Simulation summary

formula  space group  case  theory  result
CaV2O6  C2/m  Cr substituting for V, 1 in 6  DFT-r2SCAN  calculated widest gap near the Fermi level 1.346 eV; calculated gap between filled and empty levels 1.191 eV
BaBi₂Pd₄  P4₂/mnm  Sn incorporated on the Bi sublattice (Sn_Bi), 1 in 8  PET-OMat-S (machine-learned potential)  substitution energy -0.49 eV
AgBrCl₅CsRu  P1  -  DFT-PBEsol  net moment 0.22 μB per atom
Al₂GeLa₈  C2/m  -  DFT-PBEsol  lowest optical phonon at the zone centre (negative if imaginary) 30.46 cm⁻¹